{"compound": "monoclinic CaCs2Mn2Te4", "space_group": "C2/m", "system": "+2.4% (010) biaxial strain", "method": "PET-OMat-S (machine-learned potential)", "volume [Å³/atom]": 39.4}
{"compound": "trigonal ordered Cd0.125Zn0.875S0.625Se0.375", "space_group": "P3m1", "method": "DFT (PBEsol)", "me* [m_0]": 0.14}
{"compound": "tetragonal Al2MgPt5", "space_group": "I4/mmm", "method": "PET-OMat-S (machine-learned potential)", "single-crystal elastic constant C44 [GPa]": 83.81, "Poisson's ratio νH in the Hill approximation": 0.315, "vL (polycrystal) [km s⁻¹]": 4.351, "aggregate shear-wave velocity VS [km s⁻¹]": 2.263, "θD^el [K]": 304.9}
{"compound": "α-NbO2", "space_group": "I41/a", "system": "at 6 GPa", "method": "DFT (PBEsol)", "calculated Eg (direct) [eV]": 0.551}